DFT results

1. AlInP2 (P-4m2, tetragonal), silver on the aluminum site: r²SCAN (remark: this charge state isn't settled) Bader charge of the Ag atom in charge state +1 0.23 e, Bader charge of the Ag atom in charge state 0 0.21 e
2. GaSb, silver on the gallium site: r2SCAN+rVV10 Bader charge of the Ag atom in charge state -1 -0.19 e, Bader charge of the Ag atom in charge state -2 -0.21 e